DFT results

r2SCAN meta-GGA gives Bi-doped Si (Fd-3m, 9.2×10²⁰ cm⁻³, 1.85 at.% substitutional Bi) (regularly spaced neutral dopants, constrained to the pristine r2SCAN cell, no SO coupling) (remark: not checked against measurements) a Fermi level above the conduction band edge (undoped host with as many electrons in jellium) of 0.260 eV.

G0W0@r2SCAN + r2SCAN relaxation energies gives a Mo interstitial (Mo<sub>i</sub>) in ScAl<sub>7</sub>N<sub>8</sub> (Cm) (alloy with ordered site occupancies) (remark: a lower state may be missing; less sure for a partly filled d or f shell; an unsure finite-size correction; a charge may not be stable; the host's gap may be too narrow; not converged with the cell's size; not checked against measurements) a transition level above valence band (+5/+4) of 0.93 eV.

r2SCAN+rVV10 gives a Si dangling bond with three O back bonds near the interface of SiO<sub>2</sub> on 4H-SiC{0001} polar faces (4.6 Å into the amorphous SiO2 from interface 1, the Si face, (0001), of 4H-SiC against SiO2, total charge 0, reaction: Si• + NH3 → Si-NH2 + H) (remark: one path at one site in one model; the bonds that change differ from those named; not checked against measurements) a reverse barrier of 0.41 eV.

transition-state theory on r2SCAN+rVV10 gives the reaction B-N + HF → B-F + H-N of one molecule with one B-N bond in amorphous sp² network of BN (a single typical 1.46 Å bond between the attacked B (bound to 3 N) and the leaving N (bound to 3 B, angles to the bond 121° and 129°)) (remark: not checked against measurements; the glass is a bond-switching model; no tunnelling or back reaction) a log10 of the prefactor in s⁻¹ (including the zero-point term, 25 °C) of 13.4, a log10 of the rate constant in s⁻¹ (once the molecule is beside the bond, 400 °C) of 3.8, a log10 of the rate per bond in s⁻¹ (in equilibrium with the gas at 1 bar, 400 °C) of 1.0, a log10 of the prefactor in s⁻¹ (including the zero-point term, 400 °C) of 12.6, a log10 of the rate constant in s⁻¹ (once the molecule is beside the bond, 900 °C) of 7.3 and a log10 of the rate per bond in s⁻¹ (in equilibrium with the gas at 1 bar, 900 °C) of 3.0.

one-shot HSE06 on r2SCAN+rVV10 orbitals and geometries predicts that a free-standing Hf<sub>0.5</sub>Zr<sub>0.5</sub>O<sub>2</sub> slab (parent phase: antipolar orthorhombic Pbca, orientation: (100), cation layers: 5) (Miller indices referred to a 10.0 × 5.2 × 5.1 Å cell, alternating Hf and Zr planes, clean surface) (remark: this method missed its lab check; the k-mesh can miss a band edge) has an ionisation energy (from the bulk band edge, face with the higher vacuum level) of 8.86 eV and an ionisation energy (from the bulk band edge, face with the lower vacuum level) of 8.58 eV.

RPBE//rev-vdW-DF2 predicts that the reaction HMe-amd* → Me-amd* + H* on Si-terminated NiSi2(111) (HMe-amd: N,N'-dimethylacetamidine, Me-amd: N,N'-dimethylacetamidinate) has an activation barrier from the adsorbed reactant of 0.85 eV and an energy of the transition state relative to the gas-phase reactant of 0.42 eV.

B3LYP-D4/C-PCM predicts that the intermediate in the aqueous cleavage of the Si-O bond of Si(OH)3-OSn(OH)3 (a cluster model of a silicate of Sn) by water (3 further explicit waters, in pure water, associative path; at this point: adduct) has a Si-O distance (bond to the leaving group) of 1.871 Å.

ωB97M-V//ωB97X-D3(BJ) gives electron-impact production of B⁺ from gaseous BN with neutral N and 2 free electrons in the final state (parent molecule: boron mononitride) (remark: not checked against measurements) a thermochemical threshold energy at 0 K of 12.81 eV.

scalar-relativistic PBE0 predicts that an isolated pair of neutral Nb and Lu atoms (lowest electronic state found, head-on collision, by centre-of-mass energy) (remark: not checked against measurements) has a distance of closest approach (at 1000 eV) of 0.696 Å and a distance of closest approach (at 3000 eV) of 0.515 Å.

B3LYP-D4/C-PCM with no outer waters predicts that Zn(C<sub>6</sub>H<sub>5</sub>O<sub>7</sub>)(OH)(H<sub>2</sub>O)²⁻ (aq) (distorted trigonal bipyramidal, singlet, ligand bound by 1 alcohol OH and 2 carboxyl O, protonated at coordinated alcohol O; ligand, in any protonation state: citrate) has a shortest bond length from Zn to the ligand's carboxyl O of 2.027 Å, a longest bond length from Zn to the ligand's carboxyl O of 2.044 Å, a bond length from Zn to the ligand's alcohol OH of 2.188 Å, a bond length from Zn to hydroxide of 1.913 Å and a bond length from Zn to water of 2.198 Å.

r2SCAN meta-GGA predicts that H_i in a-In-Ga-Zn-O (In:Ga:Zn = 1:1:2) (q = -1, H–Zn = 1.62 and 1.69 Å, nearest O at 2.57 Å from H) (remark: a learned potential made the glass; this method's wavenumbers just missed their lab check) has a highest harmonic wavenumber of H of 1632 cm-1 and a Bader charge of H of -0.42 e.

r2SCAN+rVV10//rev-vdW-DF2 gives surface decomposition of TiCl<sub>3</sub>* to TiCl<sub>2</sub>* + Cl* on the Al termination of Al<sub>3</sub>Ti(110) (remark: this method puts whole depositions too far uphill; may include the slab's own magnetism) a reaction energy (each species adsorbed separately) of 0.30 eV.